Computed values

Ba3GaGe3 (space group Imm2) by r2SCAN → intraband plasma frequency Ω$_{p}$ 2.5 eV, rms electron speed at E$_{F}$ 0.45 ×10⁶ m/s, logarithmic average phonon frequency ω$_{log}$ 7.9 meV, Allen–Dynes root-mean-square phonon frequency ω$_{2}$ 10 meV, EPC constant λ × second moment of the phonon energy ⟨ω²⟩ 70 meV², energy below which phonons contribute 50% of the EPC constant λ 8.1 meV
AgBSe2 (space group C2/c), electrons by HSE06 + spin-orbit coupling → maximum PF/τ at room temperature 13 ×10¹⁰ W/(m K² s), maximum PF/τ at 600 K 39 ×10¹⁰ W/(m K² s), maximum PF/τ at 900 K 65 ×10¹⁰ W/(m K² s)
TcH$_{3}$C$_{2}$O$_{2}$Cl$_{2}$ (space group #2) by r²SCAN+rVV10 and HSE06 → frequency of the strongest IR mode 1451 cm⁻¹, band strength A of the most intense IR absorption 389 km/mol, total integrated IR intensity 2323 km/mol, largest ω$_{LO}$ among the polar modes 3158 cm⁻¹
AgSc$_{5}$Te$_{8}$ (space group #216) by r²SCAN+rVV10 → F$_{vib}$ including zero-point energy at 50 K 23 meV per atom, F$_{vib}$ including zero-point energy at 100 K 16 meV per atom, F$_{vib}$ including zero-point energy at 200 K -10 meV per atom, F$_{vib}$ including zero-point energy at 298 K -48 meV per atom, F$_{vib}$ including zero-point energy at 600 K -207 meV per atom, F$_{vib}$ including zero-point energy at 1000 K -478 meV per atom
CaIn$_{2}$As$_{2}$ (space group #166) by r²SCAN + spin-orbit coupling (remark: The undoped crystal's own electrons and holes change the coefficient by 10 μV/K or more up to 10¹⁸ per cm³ at 600 K and up to 10¹⁹ at 900 K, and the second set's often at heavier doping and lower temperature too. Those values hang on the gap, and on giving electrons and holes the same relaxation time. r2SCAN usually makes a gap too narrow. HSE06 gives these bands a gap of 0.45 eV) → number density of carriers of each sign without doping at room temperature 3.5e+15 per cm³, number density of carriers of each sign without doping at 600 K 2.9e+17 per cm³, number density of carriers of each sign without doping at 900 K 2.2e+18 per cm³
C₅H₉ErN₂O₈ (space group No. 20) by r²SCAN and r²SCAN+rVV10 → static dielectric constant 6
CsBa$_{2}$Cr$_{2}$F$_{11}$ (space group #139) by r²SCAN+U → Cs-projected mean phonon frequency 56 cm⁻¹, Ba-projected mean phonon frequency 97 cm⁻¹, Cr-projected mean phonon frequency 347 cm⁻¹, F-projected mean phonon frequency 282 cm⁻¹
CaZnOS (space group #186), n-type conduction by HSE06 + spin-orbit coupling → S at carrier concentration 1e+18 cm⁻³ and T = 600 K -421 uV/K, S at carrier concentration 1e+19 cm⁻³ and T = 600 K -230 uV/K, S at carrier concentration 1e+20 cm⁻³ and T = 600 K -81 uV/K